Q: What does DFT-r2SCAN give for YBi2SbO8 (Cmmm)?
A: The Vzz at the Y nucleus is 14.5 ×10²¹ V/m², the η of the EFG at Y is 0.01, the Vzz at the Bi nucleus is -12.5 ×10²¹ V/m², the η of the EFG at Bi is 0.76, the absolute value of eQV_zz/h at the bismuth nucleus is 127 MHz and the frequency of the uppermost Bi NQR line is 20.2 MHz.

Task: estimate the DFT-r2SCAN result for MgPt15Zn4 (P4/mmm).
Answer: Bader volume averaged over Mg sites 4.9 Å^3, Bader volume averaged over Pt sites 16.9 Å^3 and Bader volume averaged over Zn sites 9.7 Å^3

Task: estimate the DFT-r2SCAN result for La2Pt4Ga3Bi (P-4m2).
Answer: bismuth 6p density of states at the Fermi energy per eV per bismuth atom 0.29

Q: What does DFT-r2SCAN give for NbFeP (Pnma)?
A: The K0 is 265 GPa.